First-principles data

- KAsF6 (R-3): GLLB-SC (remark: doubtful: the cell may not be fully relaxed) computed VBM–CBM gap 9.45 eV
- stannite Cu2HgGeS4 (I-42m), +1% biaxial strain in (110), no Poisson relaxation: DFT-r2SCAN total energy per atom referenced to zero strain 2.144 meV per atom, direction-averaged in-plane stress σip (positive for tension) 1.687 GPa
- Ru2Pt (P-6m2): HSEsol DOS within ~0.2 eV of EF 0.754 states/eV per atom
- CaCd2ZnS4 (R3m), in the CaCd2ZnSe4 lattice: DFT-PBEsol computed minimum vertical band gap 1.131 eV